Computed values

DFT-PBEsol predicts that the (010) surface of orthorhombic PdSeS (Pca21) (5.7-Å-thick slab) has a nearest-neighbor distance averaged over all atoms of 2.268 Å, a film thickness measured between the outermost atomic centers of 4.494 Å and a minimum interatomic distance of 2.266 Å.
DFT-PBEsol predicts that the (010) surface of CrPd3Co2O6 (C2/m) (12.8 Å film) has a surface energy σ of 1.55 J/m2.